Simulation summary

r²SCAN predicts that a (100) slab of nickel monophosphide (NiP) (Cmc21) (outermost layer P, subsurface Ni) has an average surface stress (fxx + fyy)/2 (positive in tension) of 1.3 N/m.
r2SCAN with HSE06 band edges predicts that a La vacancy in low-temperature La2WO6 (Wyckoff position 4a (0.24, 0.05, 0.17)) (remark: further charges may be stable) has a (0/3-) defect level above the top of the valence band of 1.58 eV and a (0/3-) defect level below the bottom of the conduction band of 3.17 eV.
RPA+ on r2SCAN's orbitals gives Co migration by the interstitial mechanism in BN (zinc-blende, charge 0, unpaired electrons: 1) (remark: this method missed its lab check) a three-dimensional diffusion barrier of 0.83 eV.
r2SCAN+U gives the Mo1 O6 Zr2(201) surface (P-1) (outermost layer Mo1 O6 Zr2, subsurface Mo1 O6 Zr2, from the bulk band edges) a CBM depth below vacuum of 2.67 eV.
r²SCAN gives the (10-10) surface of ZnMnS2 (P3m1) (ending in MnS over ZnS and, on the other side, ending in ZnS over MnS) an average surface formation energy of 0.53 J/m^2 and a mean direction-averaged surface stress (tensile positive) of 0.1 N/m.
r2SCAN+rVV10 predicts that a (110) slab of magnesium telluride (MgTe) (F-43m) (outermost layer MgTe, subsurface MgTe) has a surface energy of 0.47 J/m^2.
r²SCAN gives the metavariscite-type InPO4·2H2O(001) surface (outermost layer H (out of OH2), subsurface OH (out of OH2), O, O, P, InOH, O2H, O2H, InOH, P, O, O and OH2) an outward relaxation of surface H atoms relative to the slab center of -0.12 angstrom.
HSE gives the Na1 O1 Rb1(101) surface (P4/nmm) (outermost layer Rb, subsurface Na, from the bulk band edges) a CBM depth below vacuum of -1.16 eV.